Calculated properties

Crystal; Symmetry; Case; experiment; Method; Result
Hf6CoIn2; P-62m; -; -; r2SCAN; energy of formation -0.25 eV/atom
ZrTa3H4; P2/m; -; -; r2SCAN; net moment 0.00 μB/atom
TlI; Cmcm; -; formation enthalpy = -123.8 kJ/mol (298 K); r²SCAN+rVV10; energy of formation -0.72 eV/atom
Nb5B8Cl2; Immm; wavelength: 633, thickness: 10; -; r²SCAN+rVV10, for the best-conducting or the mean polarisation; energy of the lowest plasmon for the best-conducting or the mean polarisation 22.86 eV